gamma-zirconium monohydride, -0.8% (001) biaxial strain by DFT (PBEsol) (remark: doubtful) -> mean Fermi velocity ⟨vF⟩ 3.151 10⁵ m/s
Mo2GaC [P-6m2], +1.5% shear strain between [1-100] and [11-20] by r2SCAN meta-GGA -> mean Fermi velocity ⟨vF⟩ 3.755 10⁵ m/s, ΔE vs. the undeformed cell 0.881 meV per atom, shear stress σs 1.241 GPa
indium monobismuthide (InBi) [P-6m2], +2% [0001] uniaxial strain by r2SCAN+D3(BJ) -> mean Fermi velocity ⟨vF⟩ 10.12 10⁵ m/s
CV₂ [P-3m1], -2% (11-20) biaxial strain by HSE06 hybrid DFT -> mean Fermi velocity ⟨vF⟩ 3.004 10⁵ m/s, ΔE vs. the undeformed cell 13.44 meV per atom, average in-plane stress (σxx + σyy)/2 (tensile > 0) -11.14 GPa
SrRuCuZn [R3m] by DFT (PBEsol) (remark: doubtful) -> mean Fermi velocity ⟨vF⟩ 3.949 10⁵ m/s
RbPrSe₂ [R-3m], external pressure of 0.5 GPa by DFT (PBEsol) -> mean Fermi velocity ⟨vF⟩ 0.421 10⁵ m/s, spin polarisation of the electronic states near the Fermi level 100 %, largest single-site spin moment (m_max) 1.933 μ_B
hcp Sn [P63/mmc] by DFT-LDA (remark: doubtful) -> mean Fermi velocity ⟨vF⟩ 12.36 10⁵ m/s
BaZrN₂ [R-3m], +1.6% (10-10) biaxial strain by DFT-LDA -> mean Fermi velocity ⟨vF⟩ 3.074 10⁵ m/s
NiAs-type scandium monotelluride [P6₃/mmc], +2.25% [1-100]/[11-20] shear strain by DFT (PBEsol) (remark: doubtful) -> mean Fermi velocity ⟨vF⟩ 3.138 10⁵ m/s
TaNiGa₂ [P4/mmm] by AM05 (remark: doubtful) -> mean Fermi velocity ⟨vF⟩ 4.288 10⁵ m/s
hexagonal WC [P-6m2] by BLYP (remark: doubtful) -> mean Fermi velocity ⟨vF⟩ 5.035 10⁵ m/s
CuInSb [I4mm], fixed AgInSb cell by HSE06 hybrid DFT (remark: doubtful) -> mean Fermi velocity ⟨vF⟩ 10.58 10⁵ m/s
MgAg₂Sn [P4/mmm] by HISS (remark: doubtful) -> mean Fermi velocity ⟨vF⟩ 12.14 10⁵ m/s
fcc palladium by rSCAN -> mean Fermi velocity ⟨vF⟩ 2.904 10⁵ m/s
BiTe [Fm-3m] by HSE12 -> mean Fermi velocity ⟨vF⟩ 12.78 10⁵ m/s
Ti₃Sn [Pm-3m] by WC (remark: doubtful) -> mean Fermi velocity ⟨vF⟩ 1.998 10⁵ m/s